{"formula": "S3 Se1 Sn2", "sg": "P3m1", "case": "I at the S position (site 1 of 3), 1 in 12", "xc": "r²SCAN+D3(BJ)", "cell length a [Å]": 3.736, "lattice parameter c [Å]": 12.37, "average distance from the dopant site to its 3 nearest neighbors [Å]": 3.013, "change in average atomic volume [%]": 4.542}
{"formula": "Ag1 Ba6 N1", "sg": "R3̄", "case": "neutral Ba-site vacancy, 32-atom cell", "xc": "HISS", "electronic DOS in a window of about ±0.4 eV centered on the Fermi energy [states/eV per atom]": 0.866}